Compound; System; Method; Remark; Result
Ir(111)-(2×2) with 0.25 ML of O in fcc sites; "surface Ir atom (bonded to 9 Ir, and to N of the adsorbate; 1.1 Å below the adsorbate-free surface's top heavy atom) beside intact adsorbed tBuNH2, areal coverage of 0.98 per square nanometer"; RPBE ΔSCF on r2SCAN+rVV10 geometries; its lab check passed, but had no case like this; "Ir 4f7/2 binding energy (referenced to the Fermi level, calibrated to one measured line) 60.48 eV; Ir 4f7/2 chemical shift referenced to the substrate's own Ir 4f7/2 line -0.33 eV"
the reaction Co(acac)3* → Co(CH3C(O)CHC(CH2)O)(acac)2* + H* on Co/Si-terminated CoSi(100) precovered with 1.3 acac per nm²; 1.56 nm² cell, acac: acetylacetonate; harmonic transition-state theory on RPBE//rev-vdW-DF2; "may be too fast, as any rise to the separated fragments isn't counted; the reactant is unbound in this method, so this means little"; "lg(k_fwd/s⁻¹) at 200 °C -25.0; lg(k_fwd/s⁻¹) at 300 °C -19.1; lg(k_fwd/s⁻¹) at 400 °C -14.9"